DFT results

When B2 PdCu in Pm-3m is calculated with GGA-PBEsol, the ⟨v_F⟩ is 3.726 10⁵ m/s, the shear modulus (VRH average) is 53.17 GPa, the E_VRH is 145.6 GPa, the elastic constant C11 is 208.8 GPa, the elastic constant C12 is 173.3 GPa and the elastic constant C44 is 106.3 GPa.
We ran optB88-vdW on AuCuAl2 in P3m1 and found that its ⟨v_F⟩ is 8.662 10⁵ m/s.
When TaMo3 in P4/mmm (in the WMo3 lattice) is calculated with GGA-PBEsol, the ⟨v_F⟩ is 6.957 10⁵ m/s, the polarization-averaged intraband plasma energy is 8.059 eV, the basal-plane Drude plasma energy ħω_p is 8.051 eV, the Drude ħω_p (c-axis component) is 8.074 eV, the orientation-averaged ρλ product is 6.931 10⁻¹⁶ Ω m² and the ab-plane ρ × λ is 6.930 10⁻¹⁶ Ω m².
We ran AM05 on cubic ReO3 in Pm-3m ((111)-plane biaxial strain: -3%) and found that its ⟨v_F⟩ is 9.031 10⁵ m/s, its energy relative to the unstrained structure is 23.76 meV atom⁻¹ and its average in-plane stress (tensile positive) is -9.647 GPa.
We ran GGA-PBEsol on CsCl-type CaCd (remark: doubtful) and found that its ⟨v_F⟩ is 6.528 10⁵ m/s.
We ran revPBE on WRe in Pm-3m (remark: doubtful) and found that its ⟨v_F⟩ is 5.877 10⁵ m/s.
When L10 PdAu in P4/mmm is calculated with GGA-PBEsol, the ⟨v_F⟩ is 5.074 10⁵ m/s, the shear modulus (VRH average) is 48.69 GPa, the E_VRH is 134.6 GPa, the elastic constant C11 is 257.1 GPa, the elastic constant C12 is 138.8 GPa and the elastic constant C13 is 173.4 GPa.
We ran DFT-LDA on AlCu in Pmma (remark: doubtful) and found that its ⟨v_F⟩ is 7.646 10⁵ m/s.
When NiAs-type NiTe in P63/mmc is calculated with GGA-PBE (remark: doubtful), the ⟨v_F⟩ is 4.916 10⁵ m/s.
When nickeline (NiAs) ((0001)-plane biaxial strain: -1%) is calculated with revPBE (remark: doubtful), the ⟨v_F⟩ is 5.263 10⁵ m/s.
When L12 AuCu3 in Pm-3m is calculated with r²SCAN (remark: doubtful), the ⟨v_F⟩ is 8.820 10⁵ m/s.
We ran GGA-PBE on L12 LuPt3 in Pm-3m (remark: doubtful) and found that its ⟨v_F⟩ is 3.977 10⁵ m/s.
When D022 VAl3 is calculated with DFT-LDA, the ⟨v_F⟩ is 2.147 10⁵ m/s.
When NaCl-type LaSb is calculated with DFT-LDA, the ⟨v_F⟩ is 5.130 10⁵ m/s.
When Ti2CuAl in P4/mmm is calculated with vdW-DF (remark: doubtful), the ⟨v_F⟩ is 2.314 10⁵ m/s.
When Au2BiSn in P-6m2 is calculated with AM05 (remark: doubtful), the ⟨v_F⟩ is 7.807 10⁵ m/s.
We ran r2SCAN+SOC on CaPb3 in Pm-3m (remark: doubtful) and found that its ⟨v_F⟩ is 4.881 10⁵ m/s.
When InGaNAs in P3m1 is calculated with r²SCAN (remark: doubtful), the ⟨v_F⟩ is 3.441 10⁵ m/s.
We ran rev-vdW-DF2 on AgAl3 in Pm-3m (remark: doubtful) and found that its ⟨v_F⟩ is 13.62 10⁵ m/s.
When hcp La in P63/mmc (at 2 GPa) is calculated with r²SCAN (remark: doubtful), the ⟨v_F⟩ is 3.472 10⁵ m/s.
We ran revPBE on CaCuS2 in P4/mmm and found that its ⟨v_F⟩ is 6.744 10⁵ m/s.
When HfAl3 in Pm-3m (in the HfIr3 lattice) is calculated with LAK (remark: doubtful), the ⟨v_F⟩ is 8.261 10⁵ m/s.
We ran GGA-PBEsol on Li3Cu in Pm-3m (remark: doubtful) and found that its ⟨v_F⟩ is 6.406 10⁵ m/s.